{"compound": "tetragonal B₄LuRu₄", "space_group": "I4₁/acd", "method": "r²SCAN", "B 2p orbital occupancy per atom": 2.4, "centre of gravity of the occupied B 2p states with respect to the Fermi energy [eV]": -4.36}
{"compound": "EuReN3", "space_group": "C2/c", "method": "r²SCAN", "Eu 5d orbital occupancy per atom": 1.1, "occupied Eu 5d band center relative to the valence band maximum [eV]": -4.46, "Eu 4f orbital occupancy per atom": 6.7, "occupied Eu 4f band center relative to the valence band maximum [eV]": -0.28, "Re 5d orbital occupancy per atom": 4.3, "occupied Re 5d band center relative to the valence band maximum [eV]": -6.07}
{"compound": "monoclinic Te₁₆Ti₉", "space_group": "P2/m", "method": "r²SCAN+rVV10", "Ti 3d orbital occupancy per atom": 2.8, "centre of gravity of the occupied Ti 3d states with respect to the Fermi energy [eV]": -2.35, "Te 5s orbital occupancy per atom": 1.8, "centre of gravity of the occupied Te 5s states with respect to the Fermi energy [eV]": -11.46, "Te 5p orbital occupancy per atom": 4.4, "centre of gravity of the occupied Te 5p states with respect to the Fermi energy [eV]": -3.10}
{"compound": "orthorhombic Bi₂O₃", "space_group": "Fdd2", "method": "r²SCAN", "Bi 6s orbital occupancy per atom": 1.8, "occupied Bi 6s band center relative to the valence band maximum [eV]": -8.87, "Bi 6p orbital occupancy per atom": 1.4, "occupied Bi 6p band center relative to the valence band maximum [eV]": -3.94, "O 2p orbital occupancy per atom": 5.0, "occupied O 2p band center relative to the valence band maximum [eV]": -2.88}
{"compound": "tetragonal Hf₄ScZn₅", "space_group": "P4/mmm", "method": "r²SCAN", "Sc 3d orbital occupancy per atom": 2.2, "centre of gravity of the occupied Sc 3d states with respect to the Fermi energy [eV]": -1.53, "Hf 5d orbital occupancy per atom": 3.6, "centre of gravity of the occupied Hf 5d states with respect to the Fermi energy [eV]": -1.94, "Zn 3d orbital occupancy per atom": 9.9, "centre of gravity of the occupied Zn 3d states with respect to the Fermi energy [eV]": -7.35}
{"compound": "orthorhombic AsBCrO", "space_group": "Pmc2₁", "method": "r²SCAN", "As 4p orbital occupancy per atom": 3.3, "centre of gravity of the occupied As 4p states with respect to the Fermi energy [eV]": -4.12, "O 2p orbital occupancy per atom": 4.6, "centre of gravity of the occupied O 2p states with respect to the Fermi energy [eV]": -7.74}
{"compound": "hexagonal O₂Pd", "space_group": "P6₃mc", "method": "r²SCAN+rVV10", "Pd 4d orbital occupancy per atom": 7.9, "occupied Pd 4d band center relative to the valence band maximum [eV]": -3.77, "O 2p orbital occupancy per atom": 4.7, "occupied O 2p band center relative to the valence band maximum [eV]": -3.45}
{"compound": "monoclinic ScZr₂", "space_group": "C2/c", "method": "r²SCAN", "Sc 3d orbital occupancy per atom": 1.8, "centre of gravity of the occupied Sc 3d states with respect to the Fermi energy [eV]": -1.10, "Zr 4d orbital occupancy per atom": 3.2, "centre of gravity of the occupied Zr 4d states with respect to the Fermi energy [eV]": -1.23}
{"compound": "MnInPuCl6", "space_group": "P-31c", "method": "r²SCAN+U", "Mn 3d orbital occupancy per atom": 5.2, "occupied Mn 3d band center relative to the valence band maximum [eV]": -3.37, "In 5s orbital occupancy per atom": 2.0, "occupied In 5s band center relative to the valence band maximum [eV]": -1.91, "In 5p orbital occupancy per atom": 0.6, "Pu 6d orbital occupancy per atom": 1.7}
{"compound": "SrO2", "space_group": "C2/c", "method": "r²SCAN", "O 2p orbital occupancy per atom": 4.7, "occupied O 2p band center relative to the valence band maximum [eV]": -2.83}
{"compound": "CsNbS6", "space_group": "Cc", "method": "r²SCAN+rVV10", "Cs 5p orbital occupancy per atom": 6.0, "occupied Cs 5p band center relative to the valence band maximum [eV]": -7.94, "Nb 4d orbital occupancy per atom": 3.9, "S 3p orbital occupancy per atom": 4.3, "occupied S 3p band center relative to the valence band maximum [eV]": -3.29}
{"compound": "orthorhombic K₂P₂Sn", "space_group": "Ibam", "method": "r²SCAN+rVV10", "K 3p orbital occupancy per atom": 6.0, "occupied K 3p band center relative to the valence band maximum [eV]": -14.24, "Sn 5s orbital occupancy per atom": 1.2, "occupied Sn 5s band center relative to the valence band maximum [eV]": -7.76, "Sn 5p orbital occupancy per atom": 2.3, "P 3p orbital occupancy per atom": 4.2}
{"compound": "CrSb2", "space_group": "Pnnm", "method": "r²SCAN", "Cr 3d orbital occupancy per atom": 5.0, "centre of gravity of the occupied Cr 3d states with respect to the Fermi energy [eV]": -1.79, "Sb 5s orbital occupancy per atom": 1.7, "centre of gravity of the occupied Sb 5s states with respect to the Fermi energy [eV]": -9.16, "Sb 5p orbital occupancy per atom": 3.4, "centre of gravity of the occupied Sb 5p states with respect to the Fermi energy [eV]": -2.69}
{"compound": "hexagonal In₂Y₆Zn", "space_group": "P-62m", "method": "r²SCAN", "Y 4d orbital occupancy per atom": 2.0, "centre of gravity of the occupied Y 4d states with respect to the Fermi energy [eV]": -1.24, "Zn 3d orbital occupancy per atom": 9.9, "centre of gravity of the occupied Zn 3d states with respect to the Fermi energy [eV]": -7.14, "In 5s orbital occupancy per atom": 1.2, "centre of gravity of the occupied In 5s states with respect to the Fermi energy [eV]": -5.52}
{"compound": "tetragonal Rh₂Y₅Zn", "space_group": "I4/mcm", "method": "r²SCAN", "Y 4d orbital occupancy per atom": 2.0, "centre of gravity of the occupied Y 4d states with respect to the Fermi energy [eV]": -1.84, "Rh 4d orbital occupancy per atom": 8.4, "centre of gravity of the occupied Rh 4d states with respect to the Fermi energy [eV]": -2.67, "Zn 3d orbital occupancy per atom": 9.9, "centre of gravity of the occupied Zn 3d states with respect to the Fermi energy [eV]": -7.06}
{"compound": "LaMnOSe2", "space_group": "C2/m", "method": "r²SCAN", "La 5d orbital occupancy per atom": 1.3, "centre of gravity of the occupied La 5d states with respect to the Fermi energy [eV]": -3.85, "La 4f orbital occupancy per atom": 0.2, "centre of gravity of the occupied La 4f states with respect to the Fermi energy [eV]": -2.98, "Mn 3d orbital occupancy per atom": 5.2, "centre of gravity of the occupied Mn 3d states with respect to the Fermi energy [eV]": -3.63}